{"formula": "freestanding ZrO2 membrane with (111) faces and 5 cation layers, derived from the centrosymmetric Pbcn polymorph", "case": "indexed on a 5.0 × 5.6 × 5.2 Å cell, in-plane lattice relaxed, with areas as cut, bare", "xc": "r2SCAN+rVV10", "remark": "this method missed its lab check; the Pbcn crystal isn't quite a minimum; the film left that phase as it relaxed, and what it became depends on the search", "cation layer 1–2 spacing change vs. bulk (layer 1 at surface, avg. of both sides) [%]": 15.6, "cation layer 2–3 spacing change vs. bulk (layer 1 at surface, avg. of both sides) [%]": 15.9}
{"formula": "vacuum-separated Hf0.5Zr0.5O2 (110) slab containing 8 cation planes and constructed from the non-centrosymmetric orthorhombic structure (space group Pca2_1)", "case": "polar axis c, Hf and Zr in alternate planes, at +3% biaxial strain, bare", "xc": "r2SCAN+rVV10", "remark": "this method missed its lab check", "cation layer 1–2 spacing change vs. bulk (layer 1 at surface, avg. of both sides) [%]": -20.7, "cation layer 2–3 spacing change vs. bulk (layer 1 at surface, avg. of both sides) [%]": 9.6, "cation layer 3–4 spacing change vs. bulk (layer 1 at surface, avg. of both sides) [%]": -7.3, "cation layer 4–5 spacing change vs. bulk (layer 1 at surface, avg. of both sides) [%]": 4.5}
{"formula": "freestanding (11-20)-oriented film of wurtzite GaN (P63mc, 10 cation layers thick)", "case": "with 3 H2O taken up on each face per 29 Å² cell", "xc": "r2SCAN+rVV10", "remark": "not checked against measurements; some molecules are loosely bound and turn easily; sensitive to the arrangement of H", "(d_1,2 − d_bulk)/d_bulk for cation planes numbered from the face with higher E_vac [%]": 2.9, "(d_2,3 − d_bulk)/d_bulk for cation planes numbered from the face with higher E_vac [%]": -1.5, "(d_3,4 − d_bulk)/d_bulk for cation planes numbered from the face with higher E_vac [%]": 0.7, "(d_4,5 − d_bulk)/d_bulk for cation planes numbered from the face with higher E_vac [%]": -0.5, "(d_5,6 − d_bulk)/d_bulk for cation planes numbered from the face with higher E_vac [%]": 0.3, "(d_6,7 − d_bulk)/d_bulk for cation planes numbered from the face with higher E_vac [%]": -0.6}
{"formula": "freestanding anatase (I41/amd) TiO2 (101) slab with 4 cation layers", "case": "2×1 cell, with 1 × (O replaced by 2 F) on each face per 39 Å² cell", "xc": "r2SCAN+rVV10", "remark": "not checked against measurements", "cation layer 1–2 spacing change vs. bulk (layer 1 at surface, avg. of both sides) [%]": 0.4, "cation layer 2–3 spacing change vs. bulk (layer 1 at surface, avg. of both sides) [%]": 0.0}
{"formula": "vacuum-separated HfO2 (011) slab containing 4 cation planes and constructed from the non-centrosymmetric orthorhombic structure (space group Pca2_1)", "case": "polar axis c, 1×2 cell, with 1 × (O²⁻ added on the positive face and O²⁻ taken off on the negative face) per 74 Å² cell, faces named by its polarization as cut", "xc": "r2SCAN+rVV10", "remark": "not checked against measurements; the film left that phase as it relaxed, and what it became depends on the search", "expansion (+) or contraction (−) of the 1–2 cation layer spacing relative to bulk (numbering starts at the face the polarization points toward) [%]": -43.0, "expansion (+) or contraction (−) of the 2–3 cation layer spacing relative to bulk (numbering starts at the face the polarization points toward) [%]": 39.1, "expansion (+) or contraction (−) of the 3–4 cation layer spacing relative to bulk (numbering starts at the face the polarization points toward) [%]": -25.5}
{"formula": "freestanding (11-20)-oriented film of wurtzite AlN (P63mc, 10 cation layers thick)", "case": "at -2% biaxial strain, bare", "xc": "r2SCAN+rVV10", "remark": "this method missed its lab check", "cation layer 1–2 spacing change vs. bulk (layer 1 at surface, avg. of both sides) [%]": -13.1, "cation layer 2–3 spacing change vs. bulk (layer 1 at surface, avg. of both sides) [%]": 3.4, "cation layer 3–4 spacing change vs. bulk (layer 1 at surface, avg. of both sides) [%]": -0.9, "cation layer 4–5 spacing change vs. bulk (layer 1 at surface, avg. of both sides) [%]": 0.4, "cation layer 5–6 spacing change vs. bulk (layer 1 at surface, avg. of both sides) [%]": -0.2}
{"formula": "freestanding (11-20)-oriented film of wurtzite ZnO (P63mc, 10 cation layers thick)", "case": "with 1 NH3 taken up on each face per 29 Å² cell", "xc": "r2SCAN+rVV10", "remark": "not checked against measurements", "cation layer 1–2 spacing change vs. bulk (layer 1 at surface, avg. of both sides) [%]": -10.9, "cation layer 2–3 spacing change vs. bulk (layer 1 at surface, avg. of both sides) [%]": 3.1, "cation layer 3–4 spacing change vs. bulk (layer 1 at surface, avg. of both sides) [%]": -1.4, "cation layer 4–5 spacing change vs. bulk (layer 1 at surface, avg. of both sides) [%]": 0.8, "cation layer 5–6 spacing change vs. bulk (layer 1 at surface, avg. of both sides) [%]": -0.7}
{"formula": "isolated slab of 8 cation layers cleaved from bulk α-Al2O3 (corundum, R-3c) along the (0001) plane", "case": "indexed on a 4.8 × 4.8 × 13.0 Å cell, with 1 HCl taken up on each face per 20 Å² cell", "xc": "r2SCAN+rVV10", "remark": "not checked against measurements", "cation layer 1–2 spacing change vs. bulk (layer 1 at surface, avg. of both sides) [%]": -7.6, "cation layer 2–3 spacing change vs. bulk (layer 1 at surface, avg. of both sides) [%]": 2.4, "cation layer 3–4 spacing change vs. bulk (layer 1 at surface, avg. of both sides) [%]": -0.1, "cation layer 4–5 spacing change vs. bulk (layer 1 at surface, avg. of both sides) [%]": -0.1}
{"formula": "substrate-free (010) film of beta-Ga2O3 (C2/m) made up of 10 cationic layers", "case": "indexed on a 12.2 × 3.0 × 5.8 Å cell, at +2% biaxial strain, bare", "xc": "r2SCAN+rVV10", "remark": "this method missed its lab check", "cation layer 1–2 spacing change vs. bulk (layer 1 at surface, avg. of both sides) [%]": 13.3, "cation layer 2–3 spacing change vs. bulk (layer 1 at surface, avg. of both sides) [%]": -3.5, "cation layer 3–4 spacing change vs. bulk (layer 1 at surface, avg. of both sides) [%]": 2.3, "cation layer 4–5 spacing change vs. bulk (layer 1 at surface, avg. of both sides) [%]": -1.5, "cation layer 5–6 spacing change vs. bulk (layer 1 at surface, avg. of both sides) [%]": 1.2}